Calculated properties

Calculations on a tetragonal YScRuAg(110) slab [P4mm] (film thickness 7.0 Å) with r2SCAN+rVV10 yield a theoretical E_gap of 0.00 eV. Calculations on ZrTa2SiC4 [P3m1] with HSE06 yield a theoretical E_gap of 0.00 eV. With r2SCAN+D4, we obtain for a scheelite-type LiBiF₄(101) slab (film thickness 9.6 Å) a theoretical E_gap of 5.53 eV. With r2SCAN, we obtain for the (10-10) surface of MgScPt [P-62m] (6.1 Å film) a theoretical E_gap of 0.00 eV. Calculations on a tetragonal BaRh₂B₂(101) slab [I4/mmm] (film thickness 3.7 Å) with HISS+SOC yield a theoretical E_gap of 0.00 eV. Calculations on a monoclinic Pt₃Sn₄(001) slab [C2/m] (film thickness 10.8 Å) with HSE12s yield a theoretical E_gap of 0.00 eV. Calculations on LaRhSn2 [P21/m] with HSE06 yield a theoretical E_gap of 0.00 eV. With PBEsol+D3(BJ), we obtain for monoclinic Cu₄Sb₄SeS₃Te₄ [Pm] a theoretical E_gap of 0.21 eV. With HSE06, we obtain for a hexagonal LaRhGa(101̄0) slab [P6̄2m] (film thickness 12.3 Å) a theoretical E_gap of 0.00 eV. With mBEEF, we obtain for trigonal La₂Pd₆Sn [P3̄m1] a theoretical E_gap of 0.00 eV. With PBEsol, we obtain for a (100)-cut slab of BeZn₂Te₃ (t_film ≈ 8 Å, surface ∥ parent {110}_cubic, outermost Te → O) a theoretical E_gap of 1.12 eV. With r2SCAN, we obtain for a monoclinic Hf₃ZnGa₃(001) slab [C2/m] (film thickness 12.3 Å) a theoretical E_gap of 0.00 eV. With DD-r2SCANH, we obtain for BeSeO [P213] a theoretical E_gap of 2.69 eV. With HISS+SOC, we obtain for a (001)-cut slab of ScZnIn₂ (~7 Å thick ({0001} of the parent hexagonal lattice), outermost In replaced by Hg) a theoretical E_gap of 0.00 eV. With r2SCAN+D4, we obtain for an isolated sheet of monoclinic Bi₅SbSe₃Te₆ [Cm] (1-layer) a theoretical E_gap of 1.01 eV. With HISS, we obtain for a (100)-cut slab of CuGa₂AsTe₂ (around 10 Å in thickness, indices relative to the ordered structure's axes) a theoretical E_gap of 0.62 eV. Calculations on a rhombohedral Ba₂PtNi(112̄0) slab [R3m] (film thickness 4.3 Å) with LDA yield a theoretical E_gap of 0.00 eV. Calculations on monoclinic La₄PdRh₃ [Cm] with LAK yield a theoretical E_gap of 0.00 eV. With PBEsol, we obtain for a monoclinic Y₃Cu₄Zn₂(110) slab [C2/m] (film thickness 11.6 Å) a theoretical E_gap of 0.00 eV. With PBEsol, we obtain for a (100)-cut slab of Fe₃Ir (~8 Å thick ({0001} of the parent hexagonal lattice), outermost Fe replaced by Mn) (remark: doubtful) a theoretical E_gap of 0.00 eV. Calculations on a tetragonal TiNi₄Al₅(110) slab [P4/mmm] (film thickness 8.0 Å) with PBEsol yield a theoretical E_gap of 0.00 eV. With r2SCAN-L, we obtain for scheelite-type SmVO₄ a theoretical E_gap of 0.00 eV. Calculations on a trigonal LiBaAlF₆(112̄0) slab [P312] (film thickness 7.7 Å) with HSE06 yield a theoretical E_gap of 7.81 eV. With HISS, we obtain for the (11-20) surface of GaAlBi2 [R3m] (9.0 Å film) a theoretical E_gap of 1.01 eV.